formula & case & functional & remark & initial-state Ga 1s binding-energy shift (relative to its element's mean in the defect-free film) [eV] & initial-state Ga 1s binding-energy shift (relative to the same atom without the defect) [eV] \\
\hline
glassy Ga$_{2}$O$_{3}$ & Ga atom (bonded to 4 O; to 5 O without the defect; 2.21 Å from the defect) at an O vacancy holding one H (charge +1; as H on metal; the missing O was bonded to 3 Ga; nearest metals Ga at 1.9 Å, Ga at 2.2 Å, Ga at 2.2 Å, Ga at 3.2 Å and Ga at 3.4 Å) & DFT (r2SCAN) & not checked against measurements; a learned potential made the glass; without the cell's charged background, about 0.2 eV higher per unit of positive charge; with the core hole its sign may differ & 0.56 & 0.35 \\
amorphous In-Ga-Zn oxide (In:Ga:Zn = 1:3:2) & Ga atom (bonded to 4 O; 3.25 Å from the defect) (the 3rd highest in shift of 3 such) at interstitial H (charge -1; as a hydroxyl; nearest metals Ga at 2.4 Å, Zn at 2.4 Å, In at 2.7 Å, Ga at 3.0 Å and Ga at 3.0 Å) & DFT (r2SCAN) & not checked against measurements; a learned potential made the glass; metals trap two of the electrons, and in HSE06 such forms are almost never as stable as charge +1; without the cell's charged background, about 0.2 eV higher per unit of positive charge; with the core hole its sign may differ & -0.05 & -0.19 \\
amorphous In-Ga oxide (In:Ga = 1:2) & Ga atom (bonded to 5 O; to 6 O without the defect; 3.88 Å from the defect) at an O vacancy (charge +2; the missing O was bonded to 2 In and 1 Ga; nearest metals In at 1.6 Å, Ga at 2.6 Å, In at 2.6 Å, Ga at 3.1 Å and Ga at 3.6 Å) & DFT (r2SCAN) & not checked against measurements; a learned potential made the glass; includes a lasting rearrangement of the glass; without the cell's charged background, about 0.2 eV higher per unit of positive charge; with the core hole its sign may differ & -0.30 & -0.03 \\
amorphous InGaO_x (In/Ga = 2/1) & Ga atom (bonded to 5 O; 3.95 Å from the defect) at interstitial H (charge -1; as H on metal; nearest metals In at 1.8 Å, In at 2.0 Å, In at 3.0 Å, In at 3.4 Å and Ga at 3.5 Å) & DFT (r2SCAN) & not checked against measurements; a learned potential made the glass; usually not the lowest form at this charge; includes a lasting rearrangement of the glass; without the cell's charged background, about 0.2 eV higher per unit of positive charge; with the core hole its sign may differ & -0.25 & -0.11 \\
amorphous InGaZnO4 & Ga atom (bonded to 4 O; 2.78 Å from the defect) at an O vacancy holding one H (charge -1; as H on metal; the missing O was bonded to 2 In and 1 Zn; nearest metals In at 1.8 Å, In at 1.9 Å, Zn at 2.2 Å, Ga at 2.8 Å and Ga at 3.0 Å) & DFT (r2SCAN) & not checked against measurements; a learned potential made the glass; the structure isn't a minimum in HSE06; it may ionize in a larger cell; metals trap two of the electrons, and in HSE06 such forms are almost never as stable as charge +1; without the cell's charged background, about 0.2 eV higher per unit of positive charge; with the core hole its sign may differ & 0.00 & 0.08 \\
amorphous In-Ga oxide (In:Ga = 1:5) & Ga atom (bonded to 5 O; 3.45 Å from the defect) at an O vacancy holding one H (charge -1; as H on metal; the missing O was bonded to 1 In and 2 Ga; nearest metals In at 1.8 Å, Ga at 2.0 Å, Ga at 2.2 Å, Ga at 3.3 Å and Ga at 3.5 Å) & DFT (r2SCAN) & not checked against measurements; a learned potential made the glass; metals trap two of the electrons, and in HSE06 such forms are almost never as stable as charge +1; without the cell's charged background, about 0.2 eV higher per unit of positive charge; with the core hole its sign may differ & 0.03 & -0.08 \\
amorphous GaZnO_x (Ga/Zn = 2/1) & Ga atom (bonded to 4 O; 3.51 Å from the defect) at an O vacancy with two H 3.4 and 5.8 Å away (charge +2; as one H on metal and a hydroxyl; the missing O was bonded to 2 Ga and 1 Zn; the metals nearest to the vacant site are Ga at 1.7 Å, Ga at 2.0 Å, Zn at 2.2 Å, Ga at 3.3 Å and Zn at 3.4 Å) & DFT (r2SCAN) & not checked against measurements; a learned potential made the glass; includes a lasting rearrangement of the glass; without the cell's charged background, about 0.2 eV higher per unit of positive charge; with the core hole its sign may differ & -0.11 & 0.07 \\
amorphous multicomponent oxide with In, Ga and Zn cations in a mole ratio of 2:3:1 & Ga atom (neighbours O at 1.83, 1.87, 1.93, 2.03 and 2.09 Å; nearest metal Ga at 3.01 Å; 2.85 Å from the defect) at interstitial H (charge +1; as a hydroxyl; nearest metals Ga at 2.6 Å, Ga at 2.6 Å, In at 2.7 Å, Zn at 2.8 Å and Ga at 2.8 Å) & DFT (r2SCAN) & not checked against measurements; a learned potential made the glass; includes a lasting rearrangement of the glass; without the cell's charged background, about 0.2 eV higher per unit of positive charge; with the core hole its sign may differ & -0.01 & 0.32 \\
amorphous In-Ga-Zn oxide (In:Ga:Zn = 1:4:1) & Ga atom (bonded to 4 O; to 5 O without the defect; 2.42 Å from the defect) at an O vacancy holding two H (charge 0; as two H on metals; the missing O was bonded to 3 Ga and 1 Zn; nearest metals Ga at 1.7 Å, Ga at 2.0 Å, Ga at 2.4 Å, Zn at 2.7 Å and Ga at 3.5 Å) & DFT (r2SCAN) & not checked against measurements; a learned potential made the glass; with the core hole its sign may differ & 0.30 & 0.34 \\
amorphous GaZnO_x (Ga/Zn = 1/1) & Ga atom (bonded to 4 O; 3.50 Å from the defect) at an O vacancy (charge +2; the missing O was bonded to 2 Ga and 1 Zn; nearest metals Zn at 2.0 Å, Ga at 2.2 Å, Ga at 2.9 Å, Zn at 3.3 Å and Ga at 3.5 Å) & DFT (r2SCAN) & not checked against measurements; a learned potential made the glass; without the cell's charged background, about 0.2 eV higher per unit of positive charge; with the core hole its sign may differ & 0.40 & 0.20 \\
amorphous multicomponent oxide with In, Ga and Zn cations in a mole ratio of 3:2:1 & Ga atom (bonded to 4 O; 2.39 Å from the defect) at an O vacancy holding two H (charge +2; as one H on metal and a hydroxyl; the missing O was bonded to 2 In, 1 Ga and 1 Zn; nearest metals Zn at 1.8 Å, Ga at 1.9 Å, In at 2.8 Å, In at 2.8 Å and In at 3.2 Å) & DFT (r2SCAN) & not checked against measurements; a learned potential made the glass; without the cell's charged background, about 0.2 eV higher per unit of positive charge; with the core hole its sign may differ & 0.34 & 0.12 \\